DFT results

RPBE ΔSCF on r2SCAN+rVV10 geometries predicts that a surface Ti atom (bonded to H and 5 N; 0.1 Å above the adsorbate-free surface's top heavy atom) beside adsorbed atomic H on clean TiN(100) slab (adsorbed at an areal density of 0.86/nm²) (remark: its lab check passed, but had no case like this; its calibration, in a metal, may not carry over) has a Ti 2p3/2 core-level binding energy relative to E_F (calibrated against one experimental peak) of 454.94 eV.
RPBE ΔSCF on r2SCAN+rVV10 geometries gives a surface Ti atom (bonded to H and 8 Si, and to B of the adsorbate; level with the adsorbate-free surface's top heavy atom) beside reacted B2H6 (rearranged) on bare, unpassivated (001) surface of the C54 polymorph of TiSi₂ (adsorbed at an areal density of 0.64/nm²) (remark: its lab check passed, but had no case like this; the thin slab distorts; the surface is metastable, as it has a lower form; its calibration, in a metal, may not carry over; other products may be lower) a Ti 2p3/2 core-level binding energy relative to E_F (calibrated against one experimental peak) of 453.94 eV.